Simulation summary

Q: What does PBEsol give for WMoN₂ (#44)?
A: The distance from N to its farthest first-shell neighbor is 2.178 Å.